1. a-InGaZnO4 cooled at a rate of 3 × 10¹² K/s, O atom (bonded to 3 In and 1 Zn at 2.03 to 2.31 Å), defect-free, quenched sample 7: LAK on r2SCAN geometries (remark: such values missed their lab check; a learned potential made the glass) NQCC C_Q for ¹⁷O -2.62 MHz
2. gallium nitride, Ti at an interstitial site, net spin 1 μB at charge +3 and 2 μB at charge +2: r2SCAN + one-dimensional multiphonon theory with HSE06 coupling (remark: one vibration describes it poorly; from an extrapolated curve; depends on where the coupling is taken; such values missed their lab check badly, and real capture can be far faster) direct MPE electron capture cross section at 300 K (initial charge +3) 2e-13 cm²
3. amorphous Si3N4 with 4.3 NH2 and 4.3 NH per nm², reaction N-H* + HfCpCl3 → N-Hf(C5H5)Cl2* + HCl (HfCpCl3 = trichloro(cyclopentadienyl)hafnium) at a full inhibitor layer of acetylacetone (enol) (bound by Hacac + NH2* → C5H7O2* + NH3; 3.4 per nm²), 1.16 nm² cell: HSE06-D3(BJ)//r2SCAN+rVV10 (remark: not checked against measurements; from a constrained structure, not a true saddle; its edge-sharing tetrahedra may be unusually reactive; one patch of a glass that a learned potential made; the slab has a lower form) energy of the transition state with respect to the separated reactants 5.07 eV, activation energy from the adsorbed state 6.24 eV, increase in TS energy caused by the inhibitor, relative to the uninhibited surface, each at its best site 5.95 eV
4. the gas-phase dissociative ionization e⁻ + TaHCl3 → TaHCl2 + Cl⁺ + 2 e⁻: PBE0-D3(BJ)//ωB97X-D3(BJ) (remark: not checked against measurements) reaction threshold energy from thermochemistry at 0 K 17.55 eV
5. Al (space group Fm-3m), H-S pair (interstitial H and S off-centre on a vacant Al site), 108-site supercell: PBEsol on rescaled r2SCAN geometries (remark: not checked against measurements; takes r2SCAN's k-mesh correction, which is too large for this functional; may include binding to the vacancy beside S) maximum binding energy among the configurations examined (attraction positive) 0.292 eV
6. SiBr4 adsorbed on bare NiSi(010), in the setting Pnma, whose b is the shortest axis, coverage 0.89 per nm², intact: r2SCAN+rVV10 (remark: not checked against measurements; the thin slab distorts; the surface is metastable, as it has a lower form; at best metastable, as a reacted form is lower in r2SCAN+rVV10) Ead (negative values indicate attraction to the surface) -0.81 eV
7. polar orthorhombic (Pca21) Hf0.5Zr0.5O2 with Ge on 6.25% of the cation sites, stress-free, one quasi-random Hf15Zr15Ge2O64 cell, uniform polarization reversal with oxygen crossing the cation planes, through Pbcm: r²SCAN (remark: not checked against measurements) energy barrier for polarization reversal 176.3 meV per formula unit, ΔE(reversed − initial), same dopant site occupancy 0.1 meV per formula unit, ½ΔP on switching, c-axis component 79.2 μC/cm2
8. MgO (space group Fm-3m), vacancy of Mg next to a vacancy of O, in its lowest form at each charge: r²SCAN (remark: not checked against measurements) lowest principal value of the force dipole tensor at defect charge q = 0 (positive when it dilates the crystal) 0.4 eV, median of the three elastic dipole tensor eigenvalues for the defect with charge 0 (positive when the crystal tends to expand) 5.8 eV, P1 in the 0 charge state (elastic dipole principal values ordered P1 ≥ P2 ≥ P3, positive for dilatation of the crystal) 5.8 eV
9. aniline adsorbed on a free monolayer of MoS2, with one top S in 16 missing, coverage 0.72 per nm², intact: r2SCAN+rVV10 surface deformation energy 0.00 eV, deformation energy of the adsorbate 0.00 eV, adsorbate-slab interaction energy, excluding deformation energies -0.64 eV, nonlocal vdW term of the adsorption energy -0.40 eV
10. PhSH adsorbed on amorphous SiO2 with 4.1 Si-CH3 per nm², coverage 0.69 per nm², intact: RPBE-D3//r2SCAN+rVV10 (remark: not checked against measurements; one small patch, and a learned potential made the glass) Ead (negative values indicate attraction to the surface) -0.77 eV
11. pristine (001) facet of monoclinic-phase HfO2, ordered monolayer of the amine C4H11N (R-NH2 → RNH2*, R = butyl), 2.53 molecules per nm², 2 per cell: r2SCAN+rVV10 on rev-vdW-DF2 geometries (remark: not checked against measurements; includes a rearrangement of the surface) ΔE_rxn per molecule (vs uncoated surface + gas, negative if favourable) -2.23 eV
12. gaseous SiCl2BrI, name: bromodichloroiodosilane: B2GP-PLYP-D3(BJ)//ωB97X-D3(BJ) IP_vert 10.02 eV, adiabatic ionization energy 9.74 eV